compound & case & method & remark & result \\
\hline
clean Ru(0001) & C atom (in C6H6N; bonded to H and 2 C, and to Ru of the surface; C-C 1.43 to 1.44 Å, C-surface Ru 2.49 Å; one of 2 alike) of the adsorbed product of the step aniline → NHPh* + H* (aniline dissociates at a bond to H), surface coverage 0.99 nm⁻² & r2SCAN on r2SCAN+rVV10 geometries & the product may have lower forms & ground-state Bader charge of C -0.14 e; QTAIM charge of C in the presence of the core hole, including the hole's charge -1.22 e; number of electrons gained by the adsorbate on core-hole formation from Bader analysis, which overestimates the charge transfer 0.85 \\
SiO$_2$(101) (α-cristobalite, single SiOH: 4.9 nm⁻²) & C atom (in C8H21HfO4; bonded to 2 H, O and C; C-O 1.42 Å, C-C 1.51 Å; one of 3 alike) of reacted Hf(OEt)4 (turned into C8H21HfO4 (with H from the slab, on O)), surface coverage 0.61 nm⁻² & r2SCAN on r2SCAN+rVV10 geometries & other products may be lower & ground-state Bader charge of C 0.53 e; QTAIM charge of C in the presence of the core hole, including the hole's charge -0.56 e; number of electrons gained by the adsorbate on core-hole formation from Bader analysis, which overestimates the charge transfer 0.07; max–min spread in initial-state C 1s chemical shifts among like atoms 0.24 eV \\
clean Ir(111) & C atom (in C6H18N3Si; bonded to 3 H and N; C-N 1.48 Å; one of 5 alike) of reacted SiH(NMe2)3 (split into C6H18N3Si (on Ir) and H (on Ir)), surface coverage 0.98 nm⁻² & r2SCAN on r2SCAN+rVV10 geometries & other products may be lower & ground-state Bader charge of C 0.30 e; QTAIM charge of C in the presence of the core hole, including the hole's charge -0.81 e; number of electrons gained by the adsorbate on core-hole formation from Bader analysis, which overestimates the charge transfer 0.57; max–min spread in initial-state C 1s chemical shifts among like atoms 0.09 eV \\
clean Mo(110) & C atom (in C4H4S; bonded to H and C, and to 3 Mo of the surface) of reacted thiophene (rearranged), surface coverage 0.89 nm⁻² & r2SCAN on r2SCAN+rVV10 geometries & other products may be lower & ground-state Bader charge of C -0.65 e; QTAIM charge of C in the presence of the core hole, including the hole's charge -1.30 e; number of electrons gained by the adsorbate on core-hole formation from Bader analysis, which overestimates the charge transfer 0.91 \\
bare W(110) & C atom (in C2H5Zn; bonded to 3 H and C) of reacted ZnEt2 (split into C2H5Zn (on W) and C2H5 (on W)), coverage 0.88 per nm² & r2SCAN on r2SCAN+rVV10 geometries & other products may be lower; a charge-transfer final state, so the main line may lie higher & QTAIM charge of C in the presence of the core hole, including the hole's charge -1.09 e; number of electrons gained by the adsorbate on core-hole formation from Bader analysis, which overestimates the charge transfer 0.55 \\
hydroxyl-covered monoclinic HfO$_2$($\bar{1}$11) with OH densities of 2.3 nm⁻² (terminal) and 2.3 nm⁻² (bridging) & C atom (in C5H13O2Si; bonded to 3 H and C) of the adsorbed product of the step O-H* + Si(nPr)(OMe)3 → O-Si(nPr)(OMe)2* + MeOH, surface coverage 0.76 nm⁻² & r2SCAN on r2SCAN+rVV10 geometries & the product may have lower forms & ground-state Bader charge of C 0.04 e; QTAIM charge of C in the presence of the core hole, including the hole's charge -1.09 e; number of electrons gained by the adsorbate on core-hole formation from Bader analysis, which overestimates the charge transfer 0.10 \\
4H-SiC & W$_{Si}$ center, 4H polytype, charge +2, on the Si site with 4 C at 1.88 to 1.89 Å, atom: C with 3 Si at 1.93 Å and 1 W at 1.96 Å, 2.0 Å from the defect & DFT (r2SCAN) & - & ground-state Bader charge of C -2.25 e; shift in the QTAIM atomic charge of C from its value in the defect-free crystal 0.48 e \\
bare CoSi2(111), ending in a Si-Co-Si trilayer & C atom (in CHO; bonded to H and O, and to Co of the surface) of reacted HCOOH (split into OH (on Si) and CHO (on Co and Si)), coverage 0.91 per nm² & r2SCAN on r2SCAN+rVV10 geometries & other products may be lower & ground-state Bader charge of C 0.48 e; QTAIM charge of C in the presence of the core hole, including the hole's charge -0.38 e; number of electrons gained by the adsorbate on core-hole formation from Bader analysis, which overestimates the charge transfer 1.11 \\
pristine p(2×2)-reconstructed Si(100) with buckled dimers & C atom (in C6H7; bonded to 3 H and C) of reacted Pt(MeCp)Me3 (split into C8H13Pt (on Si) and CH3 (on Si)), surface coverage 0.85 nm⁻² & r2SCAN on r2SCAN+rVV10 geometries & other products may be lower & ground-state Bader charge of C -0.03 e; QTAIM charge of C in the presence of the core hole, including the hole's charge -1.08 e; number of electrons gained by the adsorbate on core-hole formation from Bader analysis, which overestimates the charge transfer 0.20 \\
clean α-Al$_2$O$_3$(0001) slab & C atom (bonded to 2 C and N) of intact adsorbed aniline, surface coverage 0.73 nm⁻² & r2SCAN on r2SCAN+rVV10 geometries & - & ground-state Bader charge of C 0.19 e; QTAIM charge of C in the presence of the core hole, including the hole's charge -0.87 e; number of electrons gained by the adsorbate on core-hole formation from Bader analysis, which overestimates the charge transfer 0.18 \\
β-Si3N4(0001) with 6.0 NH2 and 6.0 NH per nm² & C atom (in C5MoO5; bonded to O and Mo; C-O 1.15 Å, C-Mo 1.97 Å) of the adsorbed product of the step Mo(CO)6 → Mo(CO)5* + CO, coverage 0.67 per nm² & r2SCAN on r2SCAN+rVV10 geometries & the product may have lower forms & ground-state Bader charge of C 0.84 e; QTAIM charge of C in the presence of the core hole, including the hole's charge 0.26 e; number of electrons gained by the adsorbate on core-hole formation from Bader analysis, which overestimates the charge transfer 0.13 \\